[B2GP-PLYP-D3(BJ)//ωB97X-D3(BJ)] the gas-phase dissociation iPr-amd → (CH3)2CHNCNCH(CH3)2 + CH3, parent molecule: the neutral radical of the N,N'-diisopropylacetamidinato ligand (remark: not checked against measurements): bond dissociation energy at 0 K = 0.81 eV
[HISS] H interstitial in amorphous In-Ga-Zn-O (In:Ga:Zn = 1:3:2) (remark: a learned potential made the glass; not checked against measurements): standard deviation over samples of the transition level (+1/-1, between each charge's most stable site, counting only the hydride at -1) = 0.14 eV
[r²SCAN+rVV10] COS on clean C54-TiSi2(001), molecular adsorbate, areal density 0.64 nm⁻² (remark: partly dissociated, with a bond stretched by over 18%; the thin slab distorts; the surface is metastable, as it has a lower form): net Bader charge on the adsorbate = -2.21 e, work function change on adsorption = 0.28 eV
[transition-state theory on optB88-vdW//r²SCAN+rVV10] bare TiN(100), reaction [C4H9O3P]H* + Ru(EtCp)(dmpd) → [C4H9O3P]Ru(EtCp)* + Hdmpd (Ru(EtCp)(dmpd) = (2,4-dimethylpentadienyl)(ethylcyclopentadienyl)ruthenium) at a full inhibitor layer of butylphosphonic acid (bound by BuPO3H2 → PC4H10O3* + ½ H2; 5.6 per nm²), 1.78 nm² cell, gas at 10 Pa (remark: not checked against measurements; from a constrained structure, not a true saddle; its electronic state is in doubt; with estimated vibrations): Arrhenius activation energy of the reaction from the adsorbed state (250 °C) = 8.70 eV, log10 of the rate constant of the reaction from the adsorbed state in s⁻¹ (250 °C) = -70.2
[r²SCAN+rVV10 on rescaled rev-vdW-DF2 geometries] Si-terminated IrSi(011) with one Si atom in the surface plane replaced by Ge, lattice parameters b < a < c (remark: the same calculation in rev-vdW-DF2 missed its lab check on pure metals): substitution energy (Ge taken from solid Ge, Si returned to solid Si) = 0.34 eV, segregation energy (from the like site 4.5 Å deep, negative if this site is favored) = -0.51 eV
[LAK] θ-TaN [P-6m2] (remark: not checked against measurements): ballistic conductance per area (across the (0001) plane) = 0.0180 ×10¹⁵ S/m², ballistic conductance per area (across the (10-10) plane) = 0.0288 ×10¹⁵ S/m², ballistic conductance per area (across the (11-20) plane) = 0.0288 ×10¹⁵ S/m², ballistic conductance per area (across the (10-11) plane) = 0.0248 ×10¹⁵ S/m², ballistic conductance per area (mean over all planes) = 0.0256 ×10¹⁵ S/m²
[r²SCAN] amorphous In-Ga-Zn oxide (In:Ga:Zn = 1:3:6), Zn atom (bonded to 4 O at 1.89 to 2.04 Å), defect-free, quenched sample 2 (remark: such values missed their lab check; a learned potential made the glass): quadrupole coupling C_Q of ⁶⁷Zn = 18.1 MHz, field-gradient asymmetry η = 0.71
[GGA-PBEsol] Mo [Im-3m], Ag on Mo's site at the 1/2⟨111⟩ screw dislocation, Burgers vector 1/2⟨111⟩, line along ⟨111⟩, one defect per 8.1 Å of line (remark: the same calculation in r2SCAN missed its lab check in other metals): binding energy to the dislocation (positive if they attract) = 0.87 eV
[optB88-vdW//rev-vdW-DF2] Co3Si [P63/mmc] (remark: not checked against measurements): harmonic free energy of formation at 200 °C = -0.207 eV/atom, harmonic free energy of formation at 300 °C = -0.206 eV/atom, harmonic free energy of formation at 400 °C = -0.205 eV/atom
[optB88-vdW//rev-vdW-DF2] SiH2CH3* dissociation to SiHCH3* + H* over Si-terminated TiSi(210) (lattice constants b < c < a) (remark: the same calculation in rev-vdW-DF2 missed its lab check): activation barrier from the adsorbed reactant = 0.29 eV
[B3LYP-D4/C-PCM with no outer waters] [SbCl6]⁻(aq), octahedrally coordinated, singlet spin state: zero-point energy = 18.0 kJ/mol, harmonic wavenumber of the symmetric stretch of the bonds to Sb = 302 cm-1, coordination number of Sb = 6
[HSE] near-interfacial V_O defect containing 2 added F atoms, a-Al2O3 on a-InGaZn4O7, in the amorphous InGaZn4O7, 6.4 Å away from interface 1 (remark: one site in one model; a lower structure may be missing; not checked against measurements): binding energy (positive if bound) relative to 2 separate atoms of interstitial F 7.0 Å into the amorphous InGaZn4O7 (Fermi level at the VBM of amorphous InGaZn4O7) = -3.68 eV, binding energy (positive if bound) relative to 2 separate atoms of interstitial F 7.0 Å into the amorphous InGaZn4O7 (Fermi level at mid-gap of amorphous InGaZn4O7) = 1.27 eV